Simulation summary

1. Ni2ZnSe4 (I41/amd), In substitutional on Zn (In_Zn), 1 in every 4 substituted: DFT-LDA D(E) averaged from about 0.4 eV below to about 0.4 eV above EF 0.624 states/eV per atom
2. Y2Ge2Bi (P4/mbm): TM D(E) averaged from about 0.4 eV below to about 0.4 eV above EF 0.563 states/eV per atom
3. AlGaPt2Sr2 (C2/c), neutral Ga-site vacancy (V_Ga), cell size N_atoms = 24: r²SCAN D(E) averaged from about 0.4 eV below to about 0.4 eV above EF 0.496 states/eV per atom
4. Sr2AgSn5 (I4mm), neutral Sn vacancy (8-fold site), 32-atom cell: MS-PBEl D(E) averaged from about 0.4 eV below to about 0.4 eV above EF 0.423 states/eV per atom
5. CuRa2PoO6 (Fm-3m), neutral Po antisite on the Cu site (Po_Cu), cell size N_atoms = 40: GGA-PBEsol D(E) averaged from about 0.4 eV below to about 0.4 eV above EF 0.186 states/eV per atom
6. HfNi6Sb (P4/mmm): AM05 D(E) averaged from about 0.4 eV below to about 0.4 eV above EF 0.537 states/eV per atom
7. eta-carbide-type Ni2Ti4O, Mn substitutional on Ni (Mn_Ni), 1 in every 8 substituted: r²SCAN D(E) averaged from about 0.4 eV below to about 0.4 eV above EF 0.815 states/eV per atom, spin polarization P close to the Fermi level 11.04 %, total spin moment ms of the cell 4.996 μB, maximum spin magnetic moment on a single atom 2.837 μB
8. AuMn2C (P63/mmc): r²SCAN D(E) averaged from about 0.4 eV below to about 0.4 eV above EF 0.368 states/eV per atom, spin polarization P close to the Fermi level -44.63 %, maximum spin magnetic moment on a single atom 2.823 μB
9. BiSc4AsSe2 (P2/m), P substitutional on Se (P_Se) (site 2 of 2), 1 in every 8 substituted: r²SCAN D(E) averaged from about 0.4 eV below to about 0.4 eV above EF 0.416 states/eV per atom
10. Zn2Ag (P63/mmc): HSE03 (remark: doubtful) D(E) averaged from about 0.4 eV below to about 0.4 eV above EF 0.191 states/eV per atom
11. Nb5ZrN6 (P-6m2), neutral Nb-site vacancy (V_Nb) (site 3 of 3), cell size N_atoms = 48: v2-sregTM D(E) averaged from about 0.4 eV below to about 0.4 eV above EF 0.293 states/eV per atom
12. ZnTi2N MAX phase, W substitutional on Ti (W_Ti), 1 in every 16 substituted: optPBE-vdW D(E) averaged from about 0.4 eV below to about 0.4 eV above EF 0.563 states/eV per atom
13. In4Au3SnBi (P3m1): AM05 D(E) averaged from about 0.4 eV below to about 0.4 eV above EF 0.371 states/eV per atom
14. WPt6Zn (P4/mmm): GGA-PBEsol D(E) averaged from about 0.4 eV below to about 0.4 eV above EF 0.571 states/eV per atom
15. Ni2B (I4/mcm), Ge substitutional on Ni (Ge_Ni), 1 in every 16 substituted: HSE D(E) averaged from about 0.4 eV below to about 0.4 eV above EF 0.307 states/eV per atom
16. Ga5MgO8 (F-43m), N substitutional on O (N_O) (next to 4 Ga), 6.25% N-doped: HSE D(E) averaged from about 0.4 eV below to about 0.4 eV above EF 0.041 states/eV per atom